Calculated properties

| Compound | Symmetry | Case | Functional | Remark | Result | measured |
|---|---|---|---|---|---|---|
| wolframite indium tantalate | - | - | DFT (r2SCAN) | - | computed smallest direct gap 4.401 eV | - |
| AlGa3P4 | P-42m | C substituting for P, under +2.4% of biaxial strain in the (001) plane, 1 in 16 | DFT (PBEsol) | - | substitution energy 2.8 eV | - |
| Ni2SiGe | Pmc21, orthorhombic | (110) surface plane, 8.7 Å film | DFT (PBEsol) | - | work function 4.7 eV | - |
| Sn2GeTe3Se3 | - | isolated sheet | PBE+D3(BJ) | doubtful: it includes the strain energy of another functional's geometry | energy of formation 0.0 eV/atom | - |
| B23SiAs4 | Cm | - | RPBE | - | computed widest gap near the Fermi level 2.154 eV; computed gap between filled and empty levels 0.000 eV | - |
| In5GaSe5S | Cm, monoclinic | - | DFT (LDA) | - | computed band gap 0.2 eV | - |
| Re3Ir | I4/mmm, tetragonal | - | DFT (PBEsol) | - | density of states within about 0.2 eV of the Fermi level 0.739 states/eV per atom; mean Fermi velocity 5.745 10⁵ m/s | - |
| LaIrNiAs2 | P4/nmm, tetragonal | (100) surface plane, 8.7 Å film | DFT (PBEsol) | - | work function 4.1 eV | - |
| Al3BN4 | - | isolated sheet | DFT (PBEsol) | - | electron affinity 2.5 eV | - |
| HfSn2 | - | (0001) slab, about 13 Å thick, with Sb for the outermost Sn | DFT (r2SCAN) | - | work function 4.2 eV | - |
| In2SeS | P3m1, trigonal | isolated sheet, 1 layer | PBEsol+D3(BJ) | doubtful | electron affinity 4.8 eV | - |
| In3As2Sb | I-4m2, tetragonal | (100) surface plane, 4.4 Å film | DFT (PBEsol) | - | computed smallest direct gap 1.063 eV | - |
| Si5C2Ge3 | Imm2, orthorhombic | (100) surface plane, 7.0 Å film | DFT (LDA) | - | computed band gap 0.0 eV | - |
| K2Na3Br5 | I4/mmm, tetragonal | substitutional rubidium impurity at the potassium site, 1 in 10 | PET-OMat-S (machine-learned potential) | - | substitution energy 0.1 eV | - |
| silicon dioxide | Pna21, orthorhombic | (010) surface plane, 10.7 Å film | DFT (LDA) | - | ionization energy 8.4 eV | SiO2 (amorphous): ionisation energy 9.4 eV |
| aluminum oxide | Pnnm, orthorhombic | (010) surface plane, 19.4 Å film | PBE+D3(BJ) | doubtful: it includes the strain energy of another functional's geometry | surface energy 1.8 J/m2 | Al2O3 (phase not stated): mean surface energy 0.905 J/m² (face) |
| Cs4PbCl6 | R-3c, rhombohedral | - | DFT (PBE) | - | lattice constant a 13.48 Å; lattice constant c 16.83 Å; density 3.580 g/cm³; mean distance to the nearest neighbour 3.165 Å; mean distance from Cs to its 6 nearest neighbours 3.596 Å | a = 13.182, c = 16.641 Å |
| Li2RuSb2 | Cmcm, orthorhombic | - | DFT (PBEsol) | - | lattice constant a 6.052 Å; lattice constant b 13.89 Å; lattice constant c 4.981 Å; density 5.687 g/cm³; mean distance to the nearest neighbour 2.737 Å; shortest distance between two atoms 2.491 Å | - |
| 2H β-gallium(II) selenide | - | neutral gallium antisite on the selenium site, 32-atom cell | DFT (LDA) | doubtful: the moment doesn't fit the electron count, so bands are partly filled on this k-mesh | computed gap between filled and empty levels 0.000 eV | - |
| BaAl2Te4 | I422 | - | rev-vdW-DF2 | - | computed band gap 1.4 eV | - |
| hexagonal rhenium diboride | P63/mmc, hexagonal | (10-10) surface plane, 10.1 Å film | r2SCAN+D3(BJ)-ATM | - | work function 4.7 eV | - |
| CdAs | Pbca, orthorhombic | (001) surface plane, 4.1 Å film | DFT (r2SCAN) | - | electron affinity 3.5 eV | - |
| Zr2Au | I4/mmm, tetragonal | substitutional silver impurity at the gold site, 1 in 9 | DFT (r2SCAN) | doubtful: it includes the strain energy of another functional's geometry | substitution energy 1.0 eV | - |
| YTiSi | P4/nmm, tetragonal | neutral interstitial hydrogen atom, 24-atom cell | DFT (PBE) | - | density of states within about 0.4 eV of the Fermi level 0.970 states/eV per atom; spin polarisation near the Fermi level -4.27 %; largest spin moment on one atom 0.333 μB | - |